Calculated properties

- AgCu3 (Imma): SevenNet-0 (machine-learned potential) formation energy per atom 0.07 eV atom⁻¹
- La2GeS5 (Pbam): optB88-vdW (remark: doubtful: it includes the strain energy of another functional's geometry) formation energy per atom -1.69 eV atom⁻¹
- S5 Te1 Zr3 (R3, No. 146): r²SCAN+D3(BJ) formation energy per atom -1.72 eV atom⁻¹
- Ca2 Se4 Si1 (Cmmm, No. 65): GGA-PBEsol formation energy per atom -1.19 eV atom⁻¹
- Nb5Ru (P4/mmm): HSE (remark: doubtful: it includes the strain energy of another functional's geometry) formation energy per atom -0.20 eV atom⁻¹
- Ag5 Cu4 (P31m, No. 157): rev-vdW-DF2 (remark: doubtful: it includes the strain energy of another functional's geometry) formation energy per atom 0.10 eV atom⁻¹
- Nb2Ru3Al (P4/mmm): HSE (remark: doubtful: it includes the strain energy of another functional's geometry) formation energy per atom -0.65 eV atom⁻¹
- Au2 Ga1 La1 Zn1 (I4̄m2, No. 119): HSE (remark: doubtful: it includes the strain energy of another functional's geometry) formation energy per atom -0.65 eV atom⁻¹
- Mg1 Pt1 Zr2 (P4mm, No. 99): r²SCAN formation energy per atom -0.57 eV atom⁻¹
- Ga2 Ge1 Rh2 (P3̄m1, No. 164): DFT-LDA (remark: doubtful: it includes the strain energy of another functional's geometry) formation energy per atom -0.51 eV atom⁻¹
- Cu2 Ga1 Pt1 Sc4 (R3̄m, No. 166): r²SCAN+SOC (remark: doubtful: it includes the strain energy of another functional's geometry) formation energy per atom -0.69 eV atom⁻¹
- Ag1 Cu1 O2 (I4₁22, No. 98): SevenNet-0 (machine-learned potential) formation energy per atom -0.35 eV atom⁻¹